First-principles data

When rock-salt BaTe(110) (space group Fm-3m, #225) (outermost layer half a layer of BaTe, subsurface BaTe, from the bulk band edges) is calculated with hybrid DFT (HSE06), the electron affinity is 2.5 eV. As measured, BaTe (cubic, Fm-3m) has an electron affinity of 1.43 eV (298 K).

We ran hybrid DFT (HSE06) on substitutional B on the Si site adjacent to a H interstitial (B_Si–H_i) in 3C-CSi (space group F-43m, #216) (remark: shallow levels aren't counted) and found that its only stable defect charge is 0 e.